Formula & Case & Theory & Remark & Pseudocubic short-axis length [Å] & Median of the three pseudocubic lattice parameters [Å] & Length of the longest pseudocubic cell edge [Å] \\
\hline
titanium-doped Hf$_{0.5}$Zr$_{0.5}$O$_2$ in the polar Pca2_1 phase, Ti on 6.25% of cation sites & in-plane cell vectors of the polar phase's (001) plane scaled by +3% biaxial strain, own orientation of lowest energy, one special quasi-random Hf$_{15}$Zr$_{15}$Ti$_2$O$_{64}$ cell & DFT (LDA) & not checked against measurements & 4.887 & 5.125 & 5.341 \\
Mg-doped monoclinic Hf$_{0.5}$Zr$_{0.5}$O$_2$ (P21/c) with 3.12% of cation sites doped, charge-compensating O vacancies on 1.56% of O sites and uncompensated O vacancies on a further 3.12% & unstressed, disorder represented by a single Zr$_{16}$Hf$_{15}$MgO$_{61}$ quasirandom cell & DFT (r2SCAN) & not checked against measurements & 5.129 & 5.187 & 5.306 \\
polar orthorhombic (Pca21) HfO2 & clamped to the polar phase's (111) plane at +3% biaxial strain, in its own lowest orientation & DFT (LDA) & not checked against measurements & 5.041 & 5.044 & 5.253 \\
monoclinic (P21/c) Hf0.5Zr0.5O2 with Sn on 37.5% of the cation sites & stress-free, one quasi-random Sn12Hf10Zr10O64 cell & DFT (LDA) & not checked against measurements; the monoclinic phase is strongly distorted & 5.034 & 5.098 & 5.373 \\
Hf$_{0.5}$Zr$_{0.5}$O$_2$:Si (3.12 cat%) in the monoclinic P21/c phase & unstressed, disorder represented by a single Zr$_{16}$Hf$_{15}$SiO$_{64}$ quasirandom cell & DFT (r2SCAN) & not checked against measurements & 5.125 & 5.170 & 5.339 \\
t-phase (P42/nmc) Hf$_{0.5}$Zr$_{0.5}$O$_2$ with La and Si dopants on 12.5% and 6.25% of the cation sites and compensating vacancies on 3.12% of the O sublattice & unstressed, disorder represented by a single Hf$_{13}$Zr$_{13}$La$_4$Si$_2$O$_{62}$ quasirandom cell & DFT-PBEsol & not checked against measurements; the tetragonal cell is distorted, and is tetragonal only on average & 5.128 & 5.175 & 5.182 \\
Ca-substituted polar orthorhombic ZrO$_2$ with Ca on 3.12% of cation sites and 1.56% of the O sites vacant to compensate it & in-plane cell vectors of the polar phase's (001) plane scaled by -2% biaxial strain, own orientation of lowest energy, one special quasi-random Zr$_{31}$CaO$_{63}$ cell & r2SCAN+rVV10 & not checked against measurements & 4.963 & 5.167 & 5.296 \\
P21/c-phase HfO$_2$ with 6.25% of the cation sites taken by Nb and 3.12% of the anion sites taken by N & unstressed, disorder represented by a single Hf$_{30}$Nb$_2$O$_{62}$N$_2$ quasirandom cell & hybrid DFT (HSE06) & not checked against measurements & 5.116 & 5.163 & 5.302 \\
polar orthorhombic (Pca21) HfO2 with Ti on 6.25% of the cation sites & clamped to the polar phase's (111) plane at +3% biaxial strain, in its own lowest orientation, one quasi-random Hf30Ti2O64 cell & DFT (LDA) & not checked against measurements & 5.019 & 5.024 & 5.250 \\
vacancy-compensated Sc-doped Hf$_{0.5}$Zr$_{0.5}$O$_2$ (monoclinic, P21/c) with 6.25% Sc on cation sites and 1.56% vacancies on O sites & in-plane cell vectors of the polar phase's (001) plane scaled by 0% biaxial strain, own orientation of lowest energy, one special quasi-random Hf$_{15}$Zr$_{15}$Sc$_2$O$_{63}$ cell & r2SCAN+rVV10 & not checked against measurements & 5.040 & 5.241 & 5.269 \\
antipolar orthorhombic (Pbca) ZrO2 with Ti on 6.25% of the cation sites & clamped to the polar phase's (111) plane at -1% biaxial strain, in its own lowest orientation, one quasi-random Zr30Ti2O64 cell & r2SCAN+rVV10 & not checked against measurements & 5.000 & 5.052 & 5.231 \\
vacancy-compensated Ga-doped Hf$_{0.5}$Zr$_{0.5}$O$_2$ (monoclinic, P21/c) with 6.25% Ga on cation sites and 1.56% vacancies on O sites & in-plane cell vectors of the polar phase's (001) plane scaled by +2% biaxial strain, own orientation of lowest energy, one special quasi-random Hf$_{15}$Zr$_{15}$Ga$_2$O$_{63}$ cell & DFT (r2SCAN) & not checked against measurements & 5.137 & 5.139 & 5.369 \\